Computed values

[PBEsol+DMFT] tetragonal MnSiSm (100) (P4/nmm), 5.9 Å thin film: max. long-lived d moment (PM state) = 1.983 μB, maximum short-time (τ = 0) d-shell moment = 2.662 μB
[PBEsol+DMFT] triclinic CrS4V2 (P-1), cobalt dopant on a vanadium site, 1 of 8 replaced: max. long-lived d moment (PM state) = 2.816 μB, maximum short-time (τ = 0) d-shell moment = 3.135 μB
[PBEsol+DMFT] Ti2Fe4AlGa (Pmma) (remark: doubtful: the result may owe much to the strain of another method's geometry): max. long-lived d moment (PM state) = 0.565 μB, maximum short-time (τ = 0) d-shell moment = 1.825 μB
[PBEsol+DMFT] trigonal Ag3Co5Ti2 (P3m1): max. long-lived d moment (PM state) = 1.494 μB, maximum short-time (τ = 0) d-shell moment = 1.828 μB
[PBEsol+DMFT] L21 Co2SiTi: max. long-lived d moment (PM state) = 0.443 μB, maximum short-time (τ = 0) d-shell moment = 1.417 μB, mass enhancement m*/m = 1.776
[PBEsol+DMFT] XA-type AlFeMn2: max. long-lived d moment (PM state) = 2.076 μB, maximum short-time (τ = 0) d-shell moment = 2.665 μB
[PBEsol+DMFT] tetragonal Co5FeGa4 (110) (P4/mmm), 6.0 Å thin film: max. long-lived d moment (PM state) = 2.584 μB, maximum short-time (τ = 0) d-shell moment = 2.788 μB
[PBEsol+DMFT] Heusler Co2GaNb: max. long-lived d moment (PM state) = 0.581 μB, maximum short-time (τ = 0) d-shell moment = 1.697 μB